Simulation summary

Calculations on ordered BeSe0.5Te0.5 [I-42d] with SevenNet-0 (machine-learned potential) yield a volume per atom of 20.1 Å³/atom.
Calculations on LaScIn2N4 [Cmmm] with DFT-PBEsol yield a volume per atom of 13.6 Å³/atom.